Simulation summary

r2SCAN gives the Ba-Sr-Ca compound BaSr4Ca (space group C2/m, #12) a shear modulus μ of 6.3 GPa, a tensile modulus of 16.1 GPa, a ν of 0.27, a ρ_calc of 2.59 g/cm^3, a bulk modulus under hydrostatic loading of 11.9 GPa and a universal anisotropy of 5.8.